First-principles data

AMSET without the carriers' screening of phonons (r²SCAN's bands fitted to HSE06's, with spin-orbit coupling) run on YPtSb [F-43m], temperature: 900, bands: hse06, carriers: holes, doping: 19 finished: mobility of holes at 900 K by AMSET = 407 cm²/(V s), mobility of holes at 900 K by AMSET along the second-best axis = 407 cm²/(V s), share of polar phonons in the pure crystal's scattering of holes at 900 K = 85 %, rate at which polar phonons scatter holes in the pure crystal at 900 K = 14.1 per ps, mobility with 10¹⁹ holes per cm³ at 900 K by AMSET = 281 cm²/(V s), conductivity with 10¹⁹ holes per cm³ at 900 K by AMSET = 464 S/cm